Calculated properties

PBEsol predicts that MgZnPb4Sn2Se4S4 [Pm] (at 8 GPa) has a calculated E_gap of 0.00 eV.
r2SCAN gives sellaite (MgF2) (-1% biaxial strain in the (001) plane) a lowest zone-centre optic mode frequency (negative when imaginary) of 76.95 cm⁻¹.
PET-OMat-S (machine-learned potential) predicts that IrNi3Pt6Al2 [P3m1] has a mean atomic volume of 14.3 Å^3/atom.
PBEsol predicts that Ca4SnTe5 [I4/mmm] (at 4.5 GPa) has a mean atomic volume of 28.7 Å^3/atom.
LDA predicts that rocksalt InAs [Fm-3m] (at 1 GPa) has a density of states N(E) averaged over approximately EF ± 0.2 eV of 0.532 states/eV per atom and an average electron speed at the Fermi level of 8.961 10⁵ m/s.
r²SCAN-L gives W3Al [P4/mmm] (on the lattice of Nb3Al) a density of states N(E) averaged over approximately EF ± 0.2 eV of 0.871 states/eV per atom and an average electron speed at the Fermi level of 3.253 10⁵ m/s.
PBEsol gives a two-dimensional crystal of TaMoS2Se2 (+4% uniaxial strain along a shortest lattice vector, other dimensions held) (remark: doubtful) a work function φ of 5.90 eV.
EAM (force field) predicts that Co5Pd4Ni [P3m1] has a mean atomic volume of 12.8 Å^3/atom.